* the reaction Ir(EtCp)(cod)* + O* → Ir(cyclo[CCH2CH2CHCHCH2CH2CH])(EtCp)* + OH* on Ir(111), cod: 1,5-cyclooctadiene: rev-vdW-DF2 (remark: this method missed its lab check; a lower path, on which other bonds change too, may exist) activation barrier from the separately adsorbed reactants 0.98 eV
* IGZO (P2/m, #10), manganese on the gallium site, Ga and Zn ordered in rows, charge +2, spin 1, about Cs symmetry, nucleus: Ga with 5 O at 1.85 to 2.09 Å, 3.35 Å from the atom with the most spin, mean of 2 alike: DD-PBE0 on HSE06 geometries quadrupole coupling eQVzz/h of ⁶⁹Ga 31.1 MHz, net spin on the atom (in its Voronoi cell) 0.001 electrons
* electron-capture-induced dissociation of vapor-phase Fe(OH) into OH and Fe⁻: CCSD(T)//ωB97X-D3(BJ) (remark: not checked against measurements; a ground state's spin is unsure) thermochemical threshold energy at 0 K 3.54 eV
* Si-doped Σ13 (320)[001] symmetric tilt grain boundary in fcc Cu, solute concentration at the boundary of 1 atom/0.69 nm²: r²SCAN (remark: not checked against measurements) free-surface segregation energy from a substitutional site in bulk Cu (negative if bound) (solute at its most stable site on either fracture surface) -0.46 eV
* one Cs atom on free-standing pristine monolayer 1H-NbS2, at the transition state for passing through: rev-vdW-DF2 deformation energy of the sheet 6.58 eV
* Si(100)-p(2×2) (clean, buckled dimers), O atom (bonded to C, and to Si of the surface; O-C 1.20 Å, O-surface Si 1.95 Å) of intact adsorbed Cr(CO)6, θ = 0.85 nm⁻²: HSE06 ΔSCF on r²SCAN+rVV10 geometries (remark: its lab check passed, but had no case like this; less sure, as electrons probably drifted into a level that the hole pulls down) core-level O 1s binding energy (from the vacuum level of the adsorbate-free surface, calibrated to one measured line) 538.71 eV
* gas-phase DEA reaction MoF4Cl2 + e⁻ → MoF4Cl⁻ + Cl: CCSD(T)//ωB97X-D3(BJ) (remark: not checked against measurements; a large triples correction) thermochemical threshold energy at 0 K -1.88 eV
* Ca2Pd2Ga (C2/c, #15), r2SCAN-optimized geometry with lattice parameters b < c < a: r²SCAN+SOC + Boltzmann transport with a constant mean free path (remark: not checked against measurements) transverse orbital magnetoresistance Δρ/ρ (averaged over three axes, with field times mean free path at 100 T nm) 2.5 %, transverse orbital magnetoresistance Δρ/ρ (averaged over three axes, with field times mean free path at 1000 T nm) 50 %, longitudinal orbital magnetoresistance Δρ/ρ (averaged over three axes, with field times mean free path at 100 T nm) 1.2 %, longitudinal orbital magnetoresistance Δρ/ρ (averaged over three axes, with field times mean free path at 1000 T nm) 25 %
* Ga-doped layered hexagonal Al0.67Sc0.33N (16.7% of cation sites, layers held flat), in-plane lattice fixed to that of wurtzite (0001) at +1% biaxial strain, one Al24Sc16Ga8N48 special quasirandom structure: DFT-LDA (remark: not checked against measurements) energy relative to the wurtzite film 166.6 meV per formula unit
* CH3CH2CHC(ads) → CH2CH2CHC(ads) + H(ads) on the Ru(0001) surface: optB88-vdW//rev-vdW-DF2 (remark: the same calculation in rev-vdW-DF2 missed its lab check) activation barrier from the adsorbed reactant 0.75 eV
* CH3CHCHC(ads) → CH2CHCHC(ads) + H(ads) on the Rh(111) surface: harmonic transition-state theory on optB88-vdW//rev-vdW-DF2 (remark: the same calculation in rev-vdW-DF2 missed its lab check on barriers) log10 of the forward rate constant in s⁻¹ (200 °C) 8.0, log10 of the forward rate constant in s⁻¹ (300 °C) 8.8, log10 of the forward rate constant in s⁻¹ (400 °C) 9.4, log10 of the backward rate constant in s⁻¹ (300 °C, per site at unit coverages) 6.2
* non-crystalline Ga-Zn oxide of metal composition Ga:Zn = 5:1, O atom (neighbours Ga at 1.82 Å (which has 4 O), Ga at 1.88 Å (3 O), Zn at 2.18 Å (5 O); 2.97 Å from the defect) at an O vacancy holding one H (charge 0; as H on metal; the missing O was bonded to 3 Ga; nearest metals Ga at 1.5 Å, Ga at 1.8 Å, Ga at 2.1 Å, Ga at 3.2 Å and Ga at 3.7 Å): r²SCAN (remark: a learned potential made the glass; this form is never the stable one in HSE06) net s spin on the atom (in its PAW sphere) 0.007 electrons, net p spin on the atom (in its PAW sphere) 0.054 electrons
* a-HfO2 (initially 6.7 OH/nm²) with 5.0 OH/nm² replaced by Br, reaction OH(surface) + HBr(g) → Br(surface) + H2O(g), 1.20 nm^2 surface supercell: RPBE//r²SCAN+rVV10 (remark: not checked against measurements; a rebuilt layer, which a real surface needn't reach; one patch of a glass that a learned potential made) mean reaction energy (from zero up to this coverage) -0.20 eV, mean reaction energy (from 3.3 per nm² up to this coverage) 0.12 eV
* V_O near the a-HfO2/a-InGaZn4O7 interface, z = 1.0 Å into a-HfO2 (z = 0 at interface 1), bonding neighbors: 2 Hf, 1 Zn, E_F = 0 at the a-InGaZn4O7 VBM, O2 molecules as chemical potential reference: r²SCAN (remark: one site in one model; the defect moves or rebonds away from this site; not converged with the cell's size; a lower structure may be missing; not checked against measurements) formation energy (charge +2) -0.50 eV
* an isolated pair of neutral Al and Mn atoms, lowest electronic state found, relative to the separate atoms: scalar-relativistic ωB97M-V (remark: not checked against measurements) interaction energy (0.45 Å apart) 909.1 eV, interaction energy (0.5 Å apart) 670.8 eV, interaction energy (0.6 Å apart) 393.0 eV, interaction energy (0.7 Å apart) 248.0 eV, interaction energy (0.8 Å apart) 159.1 eV, interaction energy (0.9 Å apart) 99.49 eV
* the aqueous equilibrium [Pd(OH)(H2O)3]⁺ ⇌ [Pd(OH)2(H2O)2] + H⁺: ωB97M-V/SMD//B3LYP-D4 with no outer waters and a literature proton hydration energy (remark: this method missed its lab check; the method's mean absolute error on like measurements is 4.1 log units) pKa at 25 °C 2.8, standard Gibbs energy of reaction at 25 °C 15.8 kJ/mol
* adsorbate-free CoSi2(111) cut to expose an intact Si-Co-Si sandwich layer, surface Si atom (bonded to 3 Co and 3 Si, and to O of the adsorbate; 0.1 Å below the adsorbate-free surface's top heavy atom) beside intact adsorbed EtOH, θ = 0.91 nm⁻²: PBEsol ΔSCF on r²SCAN+rVV10 geometries (remark: its lab check passed, but had no case like this) core-level Si 2p3/2 binding energy (from the Fermi level, calibrated to one measured line) 99.81 eV, core-level Si 2p3/2 binding-energy shift (relative to the substrate's own line) 0.23 eV
* electron ionization of gaseous GeF2(OH)2 with neutral loss of GeF2(OH) to leave OH⁺ and 2 free electrons: ωB97M-V//ωB97X-D3(BJ) (remark: not checked against measurements) thermochemical threshold energy at 0 K 17.35 eV
* MoOF3(ads) → MoOF2(ads) + F(ads) on the Mo(321) surface: RPBE//rev-vdW-DF2 (remark: this method puts whole depositions too far uphill) reaction energy (each species adsorbed separately) -0.96 eV
* Os2Al3 (I4/mmm), Os vacancy: r²SCAN + transition-state theory with r²SCAN vibrations (remark: this method missed its lab check on diffusion in compounds; a lower path may exist; uses lower magnetic states in which it wasn't relaxed) log10 of the defect's own diffusion coefficient in cm²/s at 300 °C (in the basal plane) -25.6
* gas-phase dissociative electron attachment e⁻ + Se(OMe)2 → Se(OMe)⁻ + OCH3: B2GP-PLYP-D3(BJ)//ωB97X-D3(BJ) (remark: not checked against measurements) thermochemical threshold energy at 0 K 0.63 eV
* aniline adsorbed on bare C54-TiSi2(001), intact molecule, surface coverage 0.64 nm^-2: rev-vdW-DF2 (remark: not checked against measurements; the thin slab distorts; the surface is metastable, as it has a lower form; a bond of the surface opens) adsorption energy (negative if bound) -1.62 eV
* elementary step MoO2(NH2)Br2* → MoO2(HBr)(NH)Br* on β-Mo2N(001) with Mo/N termination: RPBE//rev-vdW-DF2 activation barrier from the adsorbed reactant 1.54 eV
* α-Al2O3 (R-3c), P on O's site, net spin 1 μB at charge +2 and 0 μB at charge +1, in a metastable form at charge +1: HSE (remark: one charge is never the lowest (negative U); such energies were too low in their lab check) vertical emission energy if radiative (electron capture at charge +2) 3.78 eV, vertical photoionization energy (electron release from charge +1) 6.73 eV, vertical emission energy if radiative (hole capture at charge +1) 1.38 eV, vertical photoionization energy (hole release from charge +2) 4.34 eV
* pristine Pt(111), reaction [C4H9S]* + MoO2Cl2 → Cl* + [C4H9S]MoO2Cl at a full inhibitor layer of butanethiol (bound by BuSH → C4H9S* + ½ H2; 5.4 per nm²), 1.67 nm² slab cell, gas phase at 10 Pa: transition-state theory on optB88-vdW//r²SCAN+rVV10 (remark: not checked against measurements; from a constrained structure, not a true saddle; the top may be a constrained point on the way into the layer; with estimated vibrations) log10 of the net rate per site in s⁻¹, ignoring competing reactions (250 °C) -14.6, log10 of the net rate per site in s⁻¹, ignoring competing reactions (400 °C) -11.5, log10 of the net rate per site in s⁻¹, ignoring competing reactions (550 °C) -9.4
* a free-standing (100) film of 3 cation layers cut from brookite (Pbca) TiO2, indexed on a 9.2 × 5.4 × 5.1 Å cell, bare: one-shot HSE06 on r²SCAN+rVV10 orbitals and geometries (remark: not checked against measurements) surface energy (mean of both faces) 0.97 J/m2
* Al adatom on CsCl-type IrAl(110), one per surface cell, in-plane cell area 101 Å²: r²SCAN mean Al-Al bond length between added atoms and the substrate 2.84 Å, mean Ir-Al bond length between added atoms and the substrate 2.39 Å
* α-cristobalite SiO2(101) at a single-silanol coverage of 4.9 groups/nm², etch step (*O)2Si(OH)2 + HCOOH(g) → (*O)Si(OCHO)(OH)2 + *OH (HCOOH breaking the Si-O back bond; once the site has reacted with 1 H2O), supercell cross-section 1.63 nm²: r²SCAN+rVV10 (remark: charges from the smooth valence density) total Bader charge of the atoms that came from the gas (at the transition state) 0.00 e, total Bader charge of the atoms that came from the gas (with the products adsorbed) -0.11 e
* Si0.5Ge0.5(100)-(2×1), with one H on each dimer atom, reaction Si-H* + BuSH → Si-SBu* + H2 (BuSH = butanethiol), 1.22 nm² cell, gas at 10 Pa: transition-state theory on rev-vdW-DF2//r²SCAN+rVV10 (remark: this method missed its lab check on sticking probabilities; one random arrangement of the alloy) Arrhenius activation energy of the reaction from the adsorbed state (250 °C) 1.36 eV, log10 of the rate constant of the reaction from the adsorbed state in s⁻¹ (250 °C) -1.2, log10 of the reverse rate constant in s⁻¹ (250 °C) -8.4, log10 of the reaction probability per collision (250 °C) -15.2
* [VO(H2O2)(O2)2]- in aqueous media, roughly pentagonal pyramidal, singlet, ligand bound by 4 O and 1 OH, protonated at O and coordinated O; ligand, in any protonation state: peroxide: ωB97M-V/SMD//B3LYP-D4 with 12 explicit outer waters total intrinsic atomic orbital charge on the outer waters -0.04 e
* amorphous Si3N4 with 4.3 NH2 and 4.3 NH per nm², reaction MoOF4 → MoOF3* + F*, 1.16 nm² cell, gas at 10 Pa: transition-state theory on optB88-vdW//r²SCAN+rVV10 (remark: r2SCAN+rVV10 missed its lab check on sticking probabilities; an electron probably moves on adsorption; its edge-sharing tetrahedra may be unusually reactive; one patch of a glass that a learned potential made; the slab has a lower form; with estimated vibrations) log10 of the rate constant of the reaction from the adsorbed state in s⁻¹ (250 °C) 2.2
* 2H-molybdenum diselenide (P63/mmc, #194), antimony on the molybdenum site: HSE (remark: this method missed its lab check) transition level above valence band (0/-1) 0.48 eV, transition level below conduction band (0/-1) 0.94 eV